Computed values

We ran DFT (r2SCAN) on the orthorhombic Y11Pd4Cd9(0 1 0) surface (space group Cmmm, #65) and found that its surface energy per unit area is 1.15 J/m².
We ran DFT (r2SCAN) on LiNdTiO4 (space group P4/nmm) and found that its incompressibility is 135 GPa.
We ran DFT (r2SCAN) on rhombohedral Rh2PtSn4 (space group R-3m, #166) and found that its magnetic moment is 0.00 Bohr magnetons per atom.
We ran DFT (r2SCAN) on monoclinic BiSc6Se3 (space group P21/m, #11) and found that its incompressibility is 68 GPa.